Within r2SCAN on r2SCAN+rVV10 geometries, a surface Ta atom (bonded to H and 10 Ta; level with the adsorbate-free surface's top heavy atom; one of 4 alike) beside reacted H2S (split into S (on Ta) and 2 × H (on Ta)) on bare Ta(110) (coverage 0.81 per nm²) (remark: other products may be lower) is found to have a ground-state Bader charge of Ta of 0.10 e, a QTAIM charge of Ta in the presence of the core hole, including the hole's charge of -0.60 e and a max–min spread in initial-state Ta 4f7/2 chemical shifts among like atoms of 0.11 eV. the gas-phase reaction Ir[MeC(NMe)2](CO)2 + NH2 → Ir(CH3NC(CH2)NCH3)(CO)2 + NH3 (Me-amd: N,N'-dimethylacetamidinate) was studied in ωB97M-V//ωB97X-D3(BJ), where its Eckart tunneling coefficient of the highest-lying transition state at 100 °C equals 9.2, its Eckart tunneling coefficient of the highest-lying transition state at 200 °C equals 3.9, its Eckart tunneling coefficient of the highest-lying transition state at 300 °C equals 2.5 and its Eckart tunneling coefficient of the highest-lying transition state at 400 °C equals 1.9. Within G0W0@ωB97X-D3(BJ)//ωB97X-D3(BJ), gaseous AlH(NMe3) (name: hydrido(trimethylamine)aluminium) (remark: not checked against measurements) is found to have an IE of occupied level 2, numbered from the top with degenerate levels merged of 10.2 eV, an IE of occupied level 3, numbered from the top with degenerate levels merged of 12.2 eV, an IE of occupied level 4, numbered from the top with degenerate levels merged of 13.8 eV, an IE of occupied level 5, numbered from the top with degenerate levels merged of 14.1 eV, an IE of occupied level 6, numbered from the top with degenerate levels merged of 15.0 eV and an IE of occupied level 7, numbered from the top with degenerate levels merged of 16.9 eV. The Li-F pair (Li_Ga–F_i) in gallium nitride GaN (total magnetization (μB): 0 for q = -1, 1 for q = -2) was studied in DFT (r2SCAN) (remark: a lower electronic state was found; one vibration describes it poorly; from an extrapolated curve; such values missed their lab check), where its Huang–Rhys S of the final charge state -2 after a vertical transition at the geometry of charge state -1 equals 91. The C-Sc pair (C_O–Sc_Hf) in ferroelectric orthorhombic HfO2 (charge +3, at a 3-fold site of O, C1 symmetry, local vibrational mode: the 3rd highest of 3) was studied in PBEsol at r2SCAN's lattice (remark: its lab check passed, but had no case like this; may lie within the host's longitudinal optical band), where its ω_harm equals 799 1/cm. An N atom (bonded to 3 Si at 1.69 to 1.75 Å; 2.9 Å from the defect's centre; 3.6 Å into the amorphous Si2N2O from the interface) at an N vacancy (charge +1; 4.6 Å into the amorphous Si2N2O from the interface) in a stack of Si2N2O/Si(001) interface was studied in r2SCAN ΔSCF on HSE06 geometries (remark: atoms' shifts narrowly missed their lab check; one small model of the interface), where its N 1s binding energy shift with respect to the same atom without the defect equals 0.94 eV. Within vdW-DF2, TiN(111) with a full layer of F in place of the next N layer, with adsorbed OH (adsorbed without dissociation, 1.08/nm²) (remark: not checked against measurements; an idealized termination; at best metastable, as a reacted form is lower in r2SCAN+rVV10; a bond of the surface opens) is found to have an adsorbate binding energy E_b (more negative = stronger binding) of -3.04 eV. Within DD-PBE0 on HSE06 geometries, Se on Si's site next to interstitial F in diamond cubic Si (Fd-3m) (charge 0, spin 1/2, about Cs symmetry, nucleus: Si with 1 F at 1.62 Å and 3 Si at 2.32 to 2.33 Å, 4.44 Å from the atom with the most spin) (remark: probably depends on the cell's size; sensitive to the k-mesh; the isotropic part lacks core polarization) is found to have an isotropic ²⁹Si hyperfine parameter A_iso of -15.4 MHz and a ²⁹Si dipolar hyperfine coupling T (A∥ = a_iso + 2T) of -1.31 MHz. Within rev-vdW-DF2, the band of the umbrella of CH3 bonded to Si (mixed with the twist of CH2 bonded to C and N; 3 modes per cell) at the reacting site after the step O-H* + SiMe3(NC4H8) → O-SiMe2(NC4H8)* + CH4 on amorphous SiO2 with 4.1 OH per nm² (1.5 nm² cell) (remark: not checked against measurements; one small patch, and a learned potential made the glass; the product may have lower forms) is found to have an integrated IR absorption intensity per cell, polarised along the surface normal of 38 km/mol. a free-standing (101) film of 6 cation layers cut from tetragonal (P42/nmc) ZrO2 (indexed on a 3.6 × 3.6 × 5.2 Å cell, with 2 H2O taken up on each face, doped with 2 Y for Zr and 1 O vacancy per 45 Å² cell, dopants in the second cation layer) was studied in r2SCAN+rVV10 (remark: this method missed its lab check; includes a lasting rearrangement of the host), where its segregation energy relative to the middle of the film (negative = favorable) equals -0.269 eV per Y. The reaction SiHCl* → SiCl* + H* (decomposition of an adsorbed fragment; the group's H moves to a surface Ge atom that is two bonds from its site) bridging the two atoms of one dimer (Ge and Ge) on Si(001)-2×1 slab with Ge as its top layer and no other adsorbates (A_cell = 2.36 nm²) was studied in r2SCAN+rVV10 (remark: its k-points omit Γ, so the gap may be too wide), where its highest occupied level of the slab relative to the vacuum level before the reaction equals -5.19 eV and its E_LUMO − E_vac of the slab before reaction equals -4.45 eV. the cleavage of the Al–N bond by HCl in water for the AlF2(H2O)-NHAl(OH)2(H2O) cluster model of AlN (3 additional explicit water molecules, 1 M preassociated etchant, incoming ligand binds to the metal first) was studied in r2SCAN-D4/SMD//B3LYP-D4 (remark: this method missed its lab check; the change with temperature is unreliable; the metal has fewer neighbors than in many solids, so may react far more easily than its film; the metal may hold too few waters; ωB97M-V's barriers on metals are below measured ones; forms with a further bridge, which can be much lower, were left out), where its log10 of the Eyring rate constant per bond (s⁻¹) at 80 °C and 1 M preassociated etchant equals 2.6. Within PBEsol at r2SCAN's lattice, the C-Ga pair (C_O–Ga_In) in bixbyite In2O3 (charge +4, C1 symmetry, local vibrational mode: the highest of 3 found about its light atoms, an asymmetric O-C-O stretch) (remark: its lab check passed, but had no case like this; the defect has a further local mode, which wasn't calculated) is found to have an ω_harm of 1471 1/cm. I trapped at a vacancy of Si in Ni3Si (Pm-3m) (I next to 12 Ni, including the vacancy's formation, I taken from HI with release of H2, removed Si referred to the pure element) was studied in r2SCAN+rVV10 on rescaled r2SCAN geometries (remark: not checked against measurements), where its heat of solution without zero-point correction equals 4.51 eV and its solution energy E_sol with r²SCAN ZPE equals 4.54 eV. Within RPBE on rescaled r2SCAN geometries, cleavage on the (110) plane of TaAl3 (I4/mmm) (D022 structure, cut between atomic planes 1.36 Å apart, with Al outermost on one side and Ta and Al on the other) (remark: not checked against measurements) is found to have a Griffith work of fracture after relaxation in a 1×1 in-plane cell (both fracture surfaces together) of 3.57 J/m2. An O atom (bonded to 3 In; 3.71 Å from the defect) at an O vacancy holding one H (charge -1; as H on metal; the missing O was bonded to 1 In, 1 Ga and 2 Zn; nearest metals Ga at 1.8 Å, Zn at 1.8 Å, In at 2.4 Å, Zn at 2.4 Å and Ga at 2.6 Å) in non-crystalline In–Ga–Zn oxide with [In]:[Ga]:[Zn] = 3:2:1 was studied in LAK on r2SCAN geometries (remark: such values missed their lab check; a learned potential made the glass; it may ionize in a larger cell; metals trap two of the electrons, and in HSE06 such forms are almost never as stable as charge +1), where its ¹⁷O QCC (C_Q) equals 5.17 MHz. Osmium replacing copper at the 60-degree (1/2)⟨110⟩ dislocation in cubic Cu (Fm-3m, cubic) (b = 1/2⟨110⟩, ξ ∥ ⟨110⟩, (111) glide plane, defect repeated periodically every 7.6 Å along the line) was studied in r2SCAN on PBEsol geometries (remark: this method missed its lab check), where its segregation energy to the dislocation, sign chosen so that positive means attraction equals 0.06 eV. An unsupported (100) film with a thickness of 0.67 nm, made of tetragonal niobium phosphide NbP (I4_1md, tetragonal) (4 atomic planes, ordered array of 2.6 N adatoms per nm² on the upper surface, at 300 K, current flow in the [010] direction) was studied in PBEsol on rescaled r2SCAN geometries (remark: not checked against measurements; functionals differ widely on its moments), where its ballistic conductance per unit width for a Fermi level shift of -0.2 eV equals 3.66 G₀/nm, its ballistic conductance per unit width for a Fermi level shift of -0.1 eV equals 3.75 G₀/nm, its ballistic conductance per unit width for a Fermi level shift of +0.1 eV equals 2.95 G₀/nm and its ballistic conductance per unit width for a Fermi level shift of +0.2 eV equals 2.92 G₀/nm. H_i near the interfaces of the Hf0.5Zr0.5O2/SiO2/Si(001) stack (1.3 Å into the amorphous SiO2 film, measured from interface 1 (top (001) surface of Si in contact with SiO2), bonds to Si: 1 at charge +1, 1 at charge -1) was studied in TASK (remark: one site in one model; shallow levels aren't counted; its rebonding leaves an atom further out short of a bond; its depth differs with its charge), where its stable charge state at the Si VBM equals 1 e and its charge state of lowest formation energy at the Si conduction band minimum equals -1 e. the aqueous etch step in which OH⁻ breaks the Si-O bond of the Zr-silicate cluster SiF3-OZr(OH)3 (associative attack at 1 molar etchant, with 3 more water molecules included explicitly) was studied in ωB97M-V/SMD//B3LYP-D4 (remark: this method missed its lab check; the metal has fewer neighbors than in many solids, so may react far more easily than its film; the metal may hold too few waters; forms with a further bridge, which can be much lower, were left out), where its effective activation Gibbs energy at 25 °C (maximum rise above the lowest preceding minimum, reactants included) equals 43.9 kJ/mol and its lg(k/s⁻¹) per bond from Eyring theory at 25 °C and c(etchant) = 1 mol/L equals 5.1. CH3CH2OH(ads) → CH3CH2O(ads) + H(ads) on Ru(0001) with 1.3 nm⁻² of preadsorbed 2,4-dimethylpentadienyl (1.59 nm² cell, dmpd: 2,4-dimethylpentadienyl) was studied in harmonic transition-state theory on r2SCAN+rVV10//rev-vdW-DF2 (remark: the same calculation in rev-vdW-DF2 missed its lab check on clean surfaces' barriers; any barrier to entering the layer is left out), where its log10 γ (reaction probability per gas-phase collision with the surface, no blocking by the layer, 300 °C) equals -0.4. Within DFT (r2SCAN), the 15 O atoms (those within 4 Å of the defect) at an O vacancy holding one H (charge -1; as H on metal; the missing O was bonded to 4 In; nearest metals In at 2.0 Å, In at 2.1 Å, In at 2.3 Å, In at 2.4 Å and In at 3.8 Å) in amorphous In-Ga oxide (In:Ga = 1:1) (remark: not checked against measurements; a learned potential made the glass; it may ionize in a larger cell; metals trap two of the electrons, and in HSE06 such forms are almost never as stable as charge +1; without the cell's charged background, about 0.2 eV higher per unit of positive charge) is found to have a mean initial-state O 1s core-level shift (CLS) in binding energy vs. the same atoms without the defect of -0.08 eV. Randomly placed Br atoms on Mo sites in Mo (Im-3m) (6.0 per 100 lattice sites) was studied in DFT-PBEsol, where its root-mean-square displacement of atoms from their ideal lattice positions equals 0.06 angstrom and its peak principal strain w.r.t. the perfect crystal of equal volume, any cell, error up to 2 percentage points equals 0.1 %. Within B2GP-PLYP-D3(BJ)//ωB97X-D3(BJ), the gas-phase dissociative ionization e⁻ + Ti(GeH3)(NMe2)3 → Ti(NMe2)3⁺ + GeH3 + 2 e⁻ (remark: not checked against measurements) is found to have an E_th (thermochemical, 0 K) of 8.14 eV. The ligand transfer F* + CCl4 → Cl* + CFCl3, which hands Cl to a top Ga atom (originally bonded to 3 F and 2 O) on surface-fluorinated β-Ga2O3(010), 11.6 F nm⁻² (1.37 nm² slab cell) was studied in ωB97M-V//r2SCAN+rVV10 (remark: not checked against measurements; the surface is metastable, as it has a lower form), where its lowest bound-state energy found, referenced to the separated reactants equals -1.19 eV. Within hybrid DFT (HSE06), interstitial H in amorphous In-Al-Zn oxide (In:Al:Zn = 3:1:2) (mean over sites) (remark: a learned potential made the glass; probably too shallow; leaves out levels buried in the valence band, so may be too shallow) is found to have an occupied Kohn-Sham level of H relative to the CBM, charge state -1 of -1.91 eV. the aqueous oxidation of the Si-C bond of Si(OH)2F-CH2SiH3 (a cluster model of SiC or SiCO) by peracetic acid (3 further explicit waters, etchant at 1 mol/L, multistep oxidation) was studied in ωB97M-V/SMD//B3LYP-D4 (remark: this method missed its lab check; the change with temperature is unreliable; probably too high, as this functional overestimates saddles with a long O-O bond), where its effective activation Gibbs energy at 80 °C (maximum rise above the lowest preceding minimum, reactants included) equals 163.2 kJ/mol and its lg(k/s⁻¹) per bond from Eyring theory at 80 °C and c(etchant) = 1 mol/L equals -11.3. RuCp adsorbed on Al-terminated RuAl(100) precovered with 7.4 Al per nm² (slab cell with a surface area of 1.07 nm²) was studied in r2SCAN+rVV10//rev-vdW-DF2 (remark: the same calculation in rev-vdW-DF2 missed its lab check on clean surfaces), where its formation energy relative to Ru(s), CH4(g) and H2(g) equals 3.97 eV and its E_ads − E_ads(clean surface), positive if weaker equals -1.63 eV. Within rev-vdW-DF2//r2SCAN+rVV10, NH2 adsorption on clean P4_2/mnm SnO2(110) (adsorbed without dissociation, 0.78/nm²) (remark: not checked against measurements; depends on the slab's thickness) is found to have an adsorbate binding energy E_b (more negative = stronger binding) of -1.51 eV. Within hybrid DFT (HSE06), a vacant O site near the interface of orthorhombic-phase HfO2(100) on amorphous SiO2 (0.4 Å deep on the o-HfO2 side of interface 2, site bound to 2 Hf) (remark: one site in one model; a metastable level; this method missed its lab check) is found to have a defect charge transition energy (+2/+1) above the valence band edge of orthorhombic HfO2 of 4.70 eV, a depth of the (+2/+1) trap level below the conduction band edge of orthorhombic HfO2 of 1.33 eV, a defect level (+2/+1) above E_V of a-SiO2 of 5.12 eV, an E_CBM(a-SiO2) − ε(+2/+1) of 2.35 eV, a defect charge transition energy (+1/0) above the valence band edge of orthorhombic HfO2 of 4.58 eV and a depth of the (+1/0) trap level below the conduction band edge of orthorhombic HfO2 of 1.45 eV. a Si dangling bond back-bonded to three O atoms near the Si(001)/SiO2 interface, model 4 (3.3 Å into the amorphous SiO2 from interface 1, total charge 0, reaction: Si• + H2O → Si-OH + H) was studied in r2SCAN+rVV10 (remark: one path at one site in one model; the bonds that change differ from those named; a higher saddle may be missing; only one step of a longer route, starting from an intermediate; not checked against measurements), where its E_a,rev equals 0.59 eV. the gas-phase dissociative ionization e⁻ + GeH(OMe)3 → GeH(OMe)2 + OCH3⁺ (rearranged) + 2 e⁻ was studied in CCSD(T)//ωB97X-D3(BJ) (remark: not checked against measurements), where its E_th (thermochemical, 0 K) equals 11.20 eV.